{"compound": "BiInSe2Te", "space_group": "R3m", "method": "HSE06@PBE", "calculated energy gap [eV]": 0.74}
{"compound": "AlAuC2Mn6", "space_group": "P4/mmm", "method": "AM05", "calculated energy gap [eV]": 0.00}